Calculated properties

r2SCAN with HSE06 band edges predicts that N(Ge) in 4H-germanium (4f (1/3, 2/3, z) with z = 0.16) has a (+/-) defect level above the top of the valence band of 0.14 eV and a (+/-) defect level below the bottom of the conduction band of 0.43 eV.